Calculated properties

Within HSE06, a (111) slab of tetragonal La3Si6N11 [P4bm] (terminated by a half layer of N, with 2 La beneath, from the bulk band edges) is found to have an electron affinity of 0.48 eV. The (210) surface of Sr6HfO8 [Fm-3m] (ending in O over Sr4O2, from the bulk band edges) was studied in r2SCAN, where its electron affinity equals 0.01 eV. Within r2SCAN, a (010) slab of orthorhombic Al2Cs2Si3O10 [Fdd2] (AlO-terminated, with O beneath, from the bulk band edges) is found to have an electron affinity of 1.64 eV. The (10-11) surface of Mn2Fe(CN)6 [P-31m] (ending in half a plane of N over C, half a plane of N and MnC, from the bulk band edges) was studied in HSE06, where its electron affinity equals 4.63 eV. Within HSE06, a (001) slab of orthorhombic CaBaSi [Pnma] (Ba-terminated, with Si beneath, from the bulk band edges) is found to have an electron affinity of 1.64 eV. A (0001) slab of trigonal potassium scandium molybdate (KScMo2O8) [P-3m1] (terminated by a half layer of KO2, with Mo beneath, from the bulk band edges) was studied in HSE06, where its electron affinity equals 2.58 eV. Within HSE06, a (100) slab of monoclinic calcium gallate (CaGa2O4) [P21/c] (O-terminated, with Ca beneath, from the bulk band edges) is found to have an electron affinity of 2.91 eV. A (01-12) slab of huntite-type terbium iron borate (O-terminated, with FeBO (out of TbFeB2O2), O and O beneath, from the bulk band edges) was studied in HSE06 (remark: 4f levels left out), where its electron affinity equals 4.10 eV. The (101) surface of AgInTe2 [I-42d] (ending in Ag over Te and Ag, from the bulk band edges) was studied in r2SCAN+rVV10, where its electron affinity equals 4.59 eV. Within r2SCAN+rVV10, a (110) slab of monoclinic GaCuTeSe [Cc] (Te-terminated, with Ga beneath, from the bulk band edges) is found to have an electron affinity of 4.22 eV. Within HSE06, the (100) surface of WSb2O6 [P-1] (ending in O over Sb, from the bulk band edges) is found to have an electron affinity of 4.61 eV. Within r2SCAN+rVV10, a (010) slab of orthorhombic CdTmCsTe3 [Cmcm] (terminated by a half layer of Cs, with 2 Te beneath, from the bulk band edges) (remark: 4f levels left out) is found to have an electron affinity of 0.91 eV. A (111) slab of pyrite-type platinum diphosphide [Pa-3] (terminated by 3 P, with P beneath, from the bulk band edges) was studied in r2SCAN, where its electron affinity equals 4.38 eV. Within r2SCAN+rVV10, the (100) surface of TeF4 [P212121] (ending in F over F and TeF, from the bulk band edges) is found to have an electron affinity of 3.20 eV. Within r2SCAN, a (001) slab of monoclinic tetracalcium phosphate (Ca4O(PO4)2) [P21] (terminated by a half layer of Ca2O6, with O beneath, from the bulk band edges) is found to have an electron affinity of 0.62 eV. A (001) slab of orthorhombic silicon diphosphide [Pnma] (P-terminated, with 2 P beneath, from the bulk band edges) was studied in HSE06, where its electron affinity equals 4.04 eV. A (21-1) slab of monoclinic antimony trisulfide (Sb2S3) [P21/m] (Sb2S3-terminated, with Sb2S3 beneath, from the bulk band edges) was studied in r2SCAN+rVV10, where its electron affinity equals 4.11 eV. Within r2SCAN, a (110) slab of luzonite-type Ga3InP4 [P-43m] (InGaP2-terminated, with P beneath, from the bulk band edges) is found to have an electron affinity of 3.75 eV. Within r2SCAN, a (110) slab of cubic InBa2SbO6 [Fm-3m] (terminated by 2 O, with Ba2InSbO2 beneath, from the bulk band edges) is found to have an electron affinity of 4.74 eV. A (-111) slab of triclinic SrZnCrP2O8 [P-1] (terminated by Zn (out of ZnO), with O (out of ZnO) and O beneath, from the bulk band edges) was studied in HSE06, where its electron affinity equals 1.66 eV. A (001) slab of tetragonal In2CuAgSe4 [I-4] (terminated by a half layer of Se, with AgIn beneath, from the bulk band edges) was studied in HSE06, where its electron affinity equals 4.29 eV. Within HSE06, a (100) slab of tetragonal SnHgRb2Te4 [I-42m] (terminated by 2 Te, with Rb2HgSn beneath, from the bulk band edges) is found to have an electron affinity of 4.41 eV. A (010) slab of triclinic C14H28Cu2O20 [P-1] (terminated by H (out of HO), with H, H (out of H2O), HO (out of H2O), O (out of HO) and H beneath, from the bulk band edges) was studied in r2SCAN+rVV10, where its electron affinity equals 3.98 eV. A (210) slab of cubic cesium strontium fluoride (CsSrF3) [Pm-3m] (terminated by a half layer of CsF, with SrF2 beneath, from the bulk band edges) was studied in HSE06, where its electron affinity equals -0.46 eV. Within HSE06, the (001) surface of Cu2V2O7 [P-1] (ending in half a plane of Cu over O, 2 O and V, from the bulk band edges) is found to have an electron affinity of 4.51 eV. A (101) slab of tetragonal GaMg2CuS4 [I-42m] (terminated by a half layer of Cu, with S beneath, from the bulk band edges) was studied in r2SCAN, where its electron affinity equals 3.40 eV. A (10-10) slab of trigonal Sr2BaO3 [P-3m1] (terminated by a half layer of BaO, with SrO beneath, from the bulk band edges) was studied in r2SCAN, where its electron affinity equals 0.60 eV. Within HSE06, the (100) surface of IrF5 [C2/c] (ending in F over F and IrF, from the bulk band edges) is found to have an electron affinity of 8.03 eV. A (112) slab of tetragonal BeAg2SiS4 [I-4] (terminated by a half layer of S, with Ag2BeSi beneath, from the bulk band edges) was studied in r2SCAN, where its electron affinity equals 3.32 eV. Within HSE06, a (110) slab of ullmannite-type IrSbS (S-terminated, with Ir beneath, from the bulk band edges) is found to have an electron affinity of 3.53 eV. A (100) slab of cubic RhBiS [P213] (BiS-terminated, with Rh beneath, from the bulk band edges) was studied in r2SCAN, where its electron affinity equals 4.28 eV. A (001) slab of orthorhombic AgLaSrSeS2 [Cmcm] (terminated by a half layer of SrAgSe, with S beneath, from the bulk band edges) was studied in r2SCAN+rVV10, where its electron affinity equals 3.35 eV.